| Formula | Case | Theory | avg. NN distance r$_{NN}$ [angstrom] | out-of-plane distance between the outermost atoms [angstrom] | a-axis lattice constant [angstrom] | Unit-cell edge length b [angstrom] | Mean distance d$_{avg}$ of the 4 nearest atoms from the Ge site [angstrom] |
|---|---|---|---|---|---|---|---|
| ordered Ge$_{0.25}$Sn$_{0.75}$O | sheet | GGA-PBEsol | 2.110 | 2.356 | 4.085 | 6.740 | 2.089 |